| Compound | Case | Method | Remark | Principal ¹¹⁹Sn hyperfine coupling constant of smallest magnitude [MHz] | Intermediate-magnitude principal value of the ¹¹⁹Sn hyperfine tensor [MHz] | tin-119 hyperfine tensor eigenvalue with the largest absolute value [MHz] |
|---|---|---|---|---|---|---|
| cassiterite (SnO<sub>2</sub>) | indium dopant on a tin site (In<sub>Sn</sub>), charge +1, spin 1, about C2v symmetry, nucleus: Sn with 6 O at 2.06 to 2.07 Å, 3.73 Å from the atom with the most spin, mean of 2 alike | DFT-HSE06 | the isotropic part lacks core polarization | 5.14 | 5.78 | 5.93 |
| monoclinic HfO<sub>2</sub> | niobium dopant on a hafnium site neighboring a tin dopant on a hafnium site (Nb<sub>Hf</sub>–Sn<sub>Hf</sub>), charge -2, spin 1/2, about C1 symmetry, nucleus: Sn with 3 O at 2.15 to 2.25 Å, part of the defect, 3.22 Å from the atom with the most spin | DFT-HSE06 | the isotropic part lacks core polarization | 197 | 201 | 203 |